First-principles data

| Formula | Space group | System | Method | Result |
|---|---|---|---|---|
| TaNiGa2 | P4/mmm | - | r²SCAN | density ρ 11.08 g/cm^3; mean nearest-neighbor separation 2.710 Å; unit-cell parameter a 3.869 Å; cell length c 3.796 Å; average distance from the Ni site to its 12 nearest neighbors 2.719 Å |
| VZrSi2O7 | C2 | FM | optB88-vdW | net magnetization 0.27 Bohr magnetons per atom |
| V5MgO12 | C2 | - | MACE-MPA-0 (machine-learned potential) | atomic volume 14.3 Å3/atom |
| AlRu6Ni | P4/mmm | constrained to the NiCu6Al lattice | HSE | calculated electronic band gap 0.00 eV |
| Cu3TaS3Te | R3m | - | GGA-PBEsol | bulk modulus B0 44 GPa |
| VS3 | Cmcm | constrained to the NbS3 lattice | vdW-DF-C09 | net magnetization 0.23 Bohr magnetons per atom |
| Mo9TiTa2 | Immm | constrained to the Hf2TiMo9 lattice | HSEsol | calculated electronic band gap 0.00 eV |
| NiMnSc2 | P4/mmm | - | GGA-PBEsol | atomic volume 15.5 Å3/atom |